Mn$_{4}$PuS$_{8}$ (space group R-3m) was studied in r²SCAN, where its Pu magnetic moment equals 4.74 μB.
SrCa$_{2}$Ni$_{9}$ (space group R-3m) was studied in r²SCAN, where its Sr magnetic moment equals -0.04 μB and its Ca magnetic moment equals -0.06 μB.
V$_{6}$Cr$_{5}$Rh (space group Immm) was studied in r²SCAN, where its Rh magnetic moment equals 0.21 μB.
KUH$_{2}$Cl$_{8}$ (space group P-1) was studied in r²SCAN+rVV10, where its U magnetic moment equals 1.08 μB.
Ag$_{2}$ZrF$_{7}$ (space group C2/c) was studied in r²SCAN, where its Ag magnetic moment equals 0.32 μB.
Within r²SCAN+U, K$_{3}$LiCr$_{2}$Cl$_{9}$ (space group P-3m1) is found to have a Cr magnetic moment of 3.12 μB.
Within r²SCAN, AgZnMn$_{4}$Se$_{8}$ (space group F-43m) is found to have an Ag magnetic moment of -0.09 μB, a Zn magnetic moment of 0.03 μB and a Mn magnetic moment of 3.86 μB.
SrCa (space group P4/nmm) was studied in r²SCAN, where its Sr magnetic moment equals 0.07 μB and its Ca magnetic moment equals 0.06 μB.
Y$_{2}$FeRuSi$_{2}$ (space group P-4m2) was studied in r²SCAN, where its Y magnetic moment equals 0.06 μB.
Within r²SCAN, YbTaRu$_{2}$ (space group P4/mmm) is found to have an Yb magnetic moment of 0.52 μB.
Y$_{3}$Os$_{2}$O$_{10}$ (space group P-1) was studied in r²SCAN, where its Os magnetic moment equals 0.21 μB.
FePd$_{9}$Bi$_{2}$ (space group P4/mmm) was studied in r²SCAN, where its Fe magnetic moment equals 3.63 μB.